First-principles data

Within DFT (PBEsol), hexagonal SnTi$_{2}$N (space group P6$_{3}$/mmc, No. 194) is found to have a volume of 14 Å³/atom.

Within PET-OMAD-S (machine-learned potential), hexagonal TaLaSi$_{3}$ (space group P6$_{3}$/mmc, No. 194) is found to have a volume of 19 Å³/atom.

tetragonal PtRh$_{5}$ (space group P4/mmm, No. 123) was studied in PET-OMAD-S (machine-learned potential), where its volume equals 14 Å³/atom.

Within SevenNet-0+D3(BJ) (machine-learned potential), CuC4N3 (space group Ima2) (remark: doubtful: it relaxed to a cell whose proportions differ from the given one's by over 8%) is found to have a volume of 14 Å³/atom.

orthorhombic Zn$_{2}$Ca$_{2}$PS$_{2}$Cl (space group Imm2, No. 44) was studied in DFT (PBEsol), where its volume equals 21 Å³/atom.

trirutile NiSb$_{2}$O$_{6}$ was studied in DFT (PBEsol), where its volume equals 11 Å³/atom.

Within DFT (PBEsol), monoclinic SnMgP$_{2}$O$_{8}$ (space group C2/m, No. 12) is found to have a volume of 11 Å³/atom.

monoclinic Cu$_{16}$AgLi (space group C2/m, No. 12) was studied in DFT (r2SCAN), where its volume equals 12 Å³/atom.

Within DFT (PBEsol), IrB (space group P4/nmm) is found to have a volume of 11 Å³/atom.

monoclinic SnRh$_{4}$Ca$_{4}$Si$_{2}$GeN$_{4}$ (space group Pm, No. 6) was studied in DFT (r2SCAN), where its volume equals 17 Å³/atom.

Zr6Bi2SbO6 (space group Fmmm) was studied in MACE-MPA-0 (machine-learned potential), where its volume equals 16 Å³/atom.

tetragonal Ni$_{2}$CoPtSi$_{2}$ (space group P4mm, No. 99) was studied in PET-OMat-S (machine-learned potential), where its volume equals 12 Å³/atom.

TiRe2S3Se3 (space group Cm) was studied in rVV10, where its volume equals 20 Å³/atom.

Within GAM, rhombohedral CdNi$_{3}$O$_{7}$ (space group R$\bar{3}$, No. 148) is found to have a volume of 12 Å³/atom.

Sb2Si3S9 (space group P63/m) was studied in DFT (r2SCAN), where its volume equals 27 Å³/atom.

Li2RuBr6 (space group P-31m) was studied in r2SCAN+D3(BJ), where its volume equals 25 Å³/atom.